{"formula": "TiMgO3", "sg": "No. 15", "xc": "MACE-MPA-0 (machine-learned potential)", "lowest optical phonon at the zone centre (negative if imaginary) [cm⁻¹]": 80.77}
{"formula": "Al2SbAs", "sg": "P-4m2", "xc": "DFT-PBEsol", "lowest optical phonon at the zone centre (negative if imaginary) [cm⁻¹]": 72.94}
{"formula": "Al3Sb2As", "sg": "I-4m2", "xc": "PET-OMat-S (machine-learned potential)", "lowest optical phonon at the zone centre (negative if imaginary) [cm⁻¹]": 63.71}
{"formula": "PbSi7C8", "sg": "No. 156", "case": "at 5 GPa", "xc": "DFT-PBEsol", "lowest optical phonon at the zone centre (negative if imaginary) [cm⁻¹]": 58.09}
{"formula": "defect chalcopyrite Ga2CdSe4", "xc": "DFT-PBE", "lowest optical phonon at the zone centre (negative if imaginary) [cm⁻¹]": 62.26, "mean electronic relative permittivity": 7.450, "long-wavelength refractive index (mean over directions)": 2.729, "measured": "electronic permittivity 6.2 (along c)"}
{"formula": "BeHg2Te3", "sg": "No. 156", "xc": "DFT-PBEsol", "lowest optical phonon at the zone centre (negative if imaginary) [cm⁻¹]": 20.19}
{"formula": "AlN", "sg": "P63/mmc", "xc": "DFT-r2SCAN", "lowest optical phonon at the zone centre (negative if imaginary) [cm⁻¹]": 196.1, "mean electronic relative permittivity": 4.869, "long-wavelength refractive index (mean over directions)": 2.207, "birefringence (extraordinary less ordinary index)": 0.034, "measured": "AlN (P63mc): electronic permittivity 4.6; AlN (wurtzite, P63mc): refractive index 2.2 (300 K)"}
{"formula": "WMoO6", "sg": "No. 99", "case": "-2.4% biaxial strain in the (001) plane, other dimensions held", "xc": "SevenNet-0 (machine-learned potential)", "lowest optical phonon at the zone centre (negative if imaginary) [cm⁻¹]": -149.4}